Calculations on strontium manganite (space group Pm-3m, no. 221) (ion: H, by: interstitial, directions: 3) with a search for hops corrected in HSE06 (with a learned potential, which alone relaxed some or all structures) yield a 3D migration barrier of interstitial H (HSE06) of 0.26 eV. Calculations on pyrochlore-type scandium disilicate with a search for hops corrected in HSE06 (with a learned potential, which alone relaxed some or all structures) yield a 3D migration barrier of interstitial H (HSE06) of 0.59 eV. With a search for hops corrected in HSE06 (with a learned potential, which alone relaxed some or all structures), we obtain for alpha-PbO2-type germanium dioxide (ion: H, by: interstitial, directions: 3) a 3D migration barrier of interstitial H (HSE06) of 1.6 eV. Calculations on perovskite lanthanum lutetium oxide with HSE06 (on a learned potential's structures, which DFT didn't relax again where its forces were small, with any size correction from that potential's own relaxations, and in HSE06's lattice) yield a 3D migration barrier of interstitial H (HSE06) of 0.53 eV. Calculations on Ce2Ho3Pa3O16 (space group P-4m2, no. 115) with HSE06 (on a learned potential's structures, which DFT didn't relax again where its forces were small, with any size correction from that potential's own relaxations, and in HSE06's lattice) yield a 3D migration barrier of interstitial H (HSE06) of 0.30 eV. With a search for hops corrected in HSE06 (with a learned potential, which alone relaxed some or all structures), we obtain for scheelite-type calcium molybdate (ion: H, by: interstitial, directions: 3) a 3D migration barrier of interstitial H (HSE06) of 0.55 eV. Calculations on lanthanum vanadite (space group Pnma, no. 62) (ion: H, by: interstitial, directions: 3) with HSE06 (on a learned potential's structures, which DFT didn't relax again where its forces were small, with any size correction from that potential's own relaxations, and in HSE06's lattice) yield a 3D migration barrier of interstitial H (HSE06) of 0.53 eV. With HSE06 (on a learned potential's structures, which DFT didn't relax again where its forces were small, with any size correction from that potential's own relaxations, and in HSE06's lattice), we obtain for hafnium germanate (space group I4_1/a, no. 88) (ion: H, by: interstitial, directions: 3) a 3D migration barrier of interstitial H (HSE06) of 0.56 eV. With HSE06 (on a learned potential's structures, which DFT didn't relax again where its forces were small, with any size correction from that potential's own relaxations, and in HSE06's lattice), we obtain for behierite (tantalum borate) (ion: H, by: interstitial, directions: 3) a 3D migration barrier of interstitial H (HSE06) of 0.98 eV. With HSE06 (on a learned potential's structures, which DFT didn't relax again where its forces were small, with any size correction from that potential's own relaxations, and in HSE06's lattice), we obtain for ordered Ge0.75Si0.25O2 (space group P3_221, no. 154) (remark: here with no correction for the supercell's size) a 3D migration barrier of interstitial H (HSE06) of 0.30 eV. Calculations on lithium orthoniobate (space group I-43m, no. 217) (ion: H, by: interstitial, directions: 3) with HSE06 (on a learned potential's structures, which DFT didn't relax again where its forces were small, with any size correction from that potential's own relaxations, and in HSE06's lattice) yield a 3D migration barrier of interstitial H (HSE06) of 0.50 eV. With a search for hops corrected in HSE06 (with a learned potential, which alone relaxed some or all structures), we obtain for YVO4 (space group I41/amd) (ion: H, by: interstitial, directions: 3) a 3D migration barrier of interstitial H (HSE06) of 0.62 eV. Calculations on hematite (ferric oxide) (ion: H, by: interstitial, directions: 3) with HSE06 (on a learned potential's structures, which DFT didn't relax again where its forces were small, with any size correction from that potential's own relaxations, and in HSE06's lattice) yield a 3D migration barrier of interstitial H (HSE06) of 0.68 eV. With a search for hops corrected in HSE06 (with a learned potential, which alone relaxed some or all structures), we obtain for ordered In1.5Ga0.5O3 (space group R-3, no. 148) a 3D migration barrier of interstitial H (HSE06) of 1.02 eV. With a search for hops corrected in HSE06 (with a learned potential, which alone relaxed some or all structures), we obtain for Mn3O4 (space group I41/amd) (ion: H, by: interstitial, directions: 3) a 3D migration barrier of interstitial H (HSE06) of 0.37 eV. Calculations on pyrochlore holmium titanate (ion: H, by: interstitial, directions: 3) with HSE06 (on a learned potential's structures, which DFT didn't relax again where its forces were small, with any size correction from that potential's own relaxations, and in HSE06's lattice) yield a 3D migration barrier of interstitial H (HSE06) of 0.45 eV. Calculations on Ac4Al3CrO12 (space group Im-3m, no. 229) (ion: H, by: interstitial, directions: 3) with a search for hops corrected in HSE06 (with a learned potential, which alone relaxed some or all structures) yield a 3D migration barrier of interstitial H (HSE06) of 0.23 eV.